Calculated properties

[r²SCAN molecular dynamics] rearranged form of fluorinated β-Ga2O3(010), with terminal F and bridging F, recoil ejection of O from the surface, T = 0 K, cell area A = 1.37 nm², E_recoil = 9.664 eV, outward and ⊥ surface, O bound to 3 substrate Ga atoms, height −1.75 Å relative to the topmost atom, single trajectory: E⊥(O) at t = 74.83 fs = 0.43 eV, E⊥(O) at t = 95.83 fs = 0.38 eV
[harmonic transition-state theory on RPBE//rev-vdW-DF2] reaction Cu(acac)2* → Cu(acac)* + acac* on Al-terminated θ-CuAl2(001), acac: acetylacetonate (remark: the surface itself rearranges; the saddle has no imaginary mode on a rigid slab; it probably has a faster way to split; an earlier saddle may be higher): log10(kf/s⁻¹) at 200 °C = 10.0, log10(kf/s⁻¹) at 300 °C = 10.5, log10(kf/s⁻¹) at 400 °C = 10.9
[ωB97X-D3(BJ)] first-order saddle point on the gas-phase protolysis pathway from NiCl₂ + PH₃ to Ni(PH₂)Cl + HCl, along the triplet reaction path: incipient H–Cl bond distance = 1.44 Å, MBO(H···Cl) for the bond being formed = 0.62
[r2SCAN meta-GGA] Si2 Ti1 in Cmcm, He bound to the Ti vacancy, He adjacent to 10 Si: closest He-Si contact = 2.48 Å, distance from He to the nearest ideal Ti lattice site (vacant) = 0.08 Å
[r2SCAN meta-GGA] bixbyite In2O3 in Ia-3, Si on In's site next to Si on In's site, charge +2, C1 symmetry, local vibrational mode: the 3rd highest of 8 found about its light atoms (remark: its lab check passed, but had no case like this; further local modes may be missing): harmonic isotope shift for ²⁸Si → ³⁰Si at both Si atoms of the defect = -9.1 cm-1
[r²SCAN on HSE06 geometries] diamond-cubic Ge in Fd-3m, N on Ge's site next to interstitial O, at the measured lattice, charge 0, spin 1/2, about C1 symmetry: combined contribution of all germanium atoms to the net spin magnetisation = 0.89 electrons, combined contribution of all nitrogen atoms to the net spin magnetisation = 0.10 electrons, combined contribution of all oxygen atoms to the net spin magnetisation = 0.01 electrons
[r2SCAN meta-GGA] Al2 Au1 in Fm-3m, vacancy-N pair (V_Al–Nᵢ) (remark: only metastable, as the same atoms are lower as a pair): Ω_rel (supercell size: 192 sites) = 8.3 Å^3, nearest defect atom–Al distance = 1.86 Å, d(N–vac) = 2.57 Å, net atomic charge of the N defect atom from Bader analysis = -2.17 e
[G0W0@ωB97X-D3(BJ)//ωB97X-D3(BJ)] gaseous SnH3Ph, name: trihydrido(phenyl)tin: electron binding energy of occupied level 1, numbered downward from the highest with degenerate levels taken together = 9.3 eV
[PBEsol ΔSCF on HSE06 geometries] SiO2 on the polar faces of 4H-SiC (model 4), Si atom (bonded to 4 C at 1.87 to 1.92 Å; 2.9 Å from the defect's centre; 3.2 Å into the 4H-SiC from the interface at the Si face (0001) of 4H-SiC) at a regular C-C bond with added O (charge 0; 0.5 Å into the 4H-SiC from the interface at the Si face (0001) of 4H-SiC) in a stack (remark: atoms' shifts narrowly missed their lab check; one small model of the interface; a bond of the stack has broken; the named bond stays whole, and another breaks; the frozen core made Si's shifts 12% too large in test molecules): ΔBE(Si 2p) vs. the interior average of defect-free 4H-SiC = 0.01 eV, initial-state part of ΔEB(Si 2p) w.r.t. the mean EB of interior sites in 4H-SiC with the defect absent = -0.03 eV, Si 2p CLS, final-state part (ref. mean line inside defect-free 4H-SiC) = 0.04 eV
[PBEsol ΔSCF on r²SCAN+rVV10 geometries] bare amorphous Al2O3, Cl atom (bonded to Si, and to Al of the surface) of intact adsorbed SiH2Cl2, coverage 0.90 per nm² (remark: not checked against measurements; one small patch, and a learned potential made the glass; at best metastable, as a reacted form is lower): ΔBE(Cl 2p3/2) vs. Cl bonded to Si in SiH₂Cl₂(g) = 0.26 eV
[r²SCAN+rVV10] a-InGaZnO₄ with OH coverage of 6.9 nm⁻², C atom (in C2H6AlO; bonded to 3 H and C) of the adsorbed product of the step O-AlEt2* + H2O → O-AlEt(OH)* + C2H6 (earlier: AlEt3 monomer binds at O-H and loses Et as C2H6), surface coverage 0.86 nm⁻² (remark: one small patch, and a learned potential made the glass; the surface is metastable, as it has a lower form; the product may have lower forms): smallest bonded C–H distance = 1.09 Å, largest bonded C–H distance = 1.10 Å, internuclear distance of the carbon-carbon bond = 1.54 Å, height relative to the topmost heavy atom of the surface before adsorption = 2.0 Å
[r2SCAN meta-GGA] heavily W-doped α-Ga₂O₃ (R-3c), [W] = 6.5×10²⁰ cm⁻³ (1.56% of Ga sites), periodically repeated neutral dopants, lattice constants fixed at the undoped r2SCAN values, no SOC (remark: not checked against measurements): theoretical majority-spin in-gap impurity band centroid above the valence band edge = 3.45 eV, theoretical E_bottom(in-gap impurity band, majority spin) − EV = 3.45 eV, theoretical height of the majority-spin in-gap dopant band top above the VB edge = 3.45 eV, in-gap impurity band filling (majority spin) = 100 %, proportion of the impurity-induced majority-spin gap states residing on tungsten = 78 %, fraction of the majority-spin in-gap impurity band localized on the nearest neighbors of W = 12 %
[LAK on r²SCAN geometries] amorphous In-Ga-Zn oxide (In:Ga:Zn = 1:4:1), In atom (neighbours O at 2.07, 2.10, 2.12, 2.13 and 2.14 Å; nearest metal Ga at 3.30 Å; 3.12 Å from the defect) at an O vacancy with one H 2.2 Å away (charge 0; as H on metal; the missing O was bonded to 3 Ga; the metals nearest to the vacant site are Ga at 1.6 Å, Ga at 1.7 Å, Ga at 2.4 Å, Ga at 3.7 Å and Ga at 3.7 Å) (remark: not checked against measurements; a learned potential made the glass; the isotropic part lacks core polarization; this form is never the stable one in HSE06): A_iso(¹¹⁵In) = -16.5 MHz, principal hyperfine parameter Aii of ¹¹⁵In (smallest in magnitude) = -13.8 MHz, principal hyperfine parameter Aii of ¹¹⁵In (second largest in magnitude) = -17.4 MHz, principal ¹¹⁵In hyperfine coupling constant of greatest magnitude = -18.2 MHz
[HSE06 on r²SCAN+rVV10 geometries] w-GaN:Cr with Cr at 25% of cation sites, unstressed, one Ga₃₆Cr₁₂N₄₈ SQS, +P to −P along the lowest unconstrained path located, 48 f.u. switched (remark: a structure has almost no gap, so the k-mesh may be too coarse; an electronic state is unsure): theoretical E_gap (at the transition state) = 0.80 eV
[transition-state theory on r²SCAN+rVV10] a-TiSi₂O₆, reaction Si-O + H2O → Si-OH + H-O of one molecule with one Si-O bond, for cleavage of one typical 1.61 Å bond between the Si under attack (bound to 4 O) and the departing O (bound to 1 Si and 1 Ti, bond angle 139°) (remark: not checked against measurements; a learned potential made the glass; other bonds change too; may be several orders of magnitude too high; the search is unsure in glasses with a metal; the attacked bond doesn't fully break; a higher saddle may lie on the way; no tunnelling or back reaction): log10 of the first-order rate constant in s⁻¹ at 25 °C for a molecule adjacent to the bond = -12.4
[DD-RSH-CAM] c-BP, interstitial Pt atom (Ptᵢ) (remark: a lower state may be missing; unreliable, as a larger cell changes the relaxation energy greatly; this method missed its lab check on levels): lattice relaxation energy for electron capture by the +1 charge state = 0.41 eV, ⟨ħω⟩ (e⁻ capture, initial q = +1) = 40 meV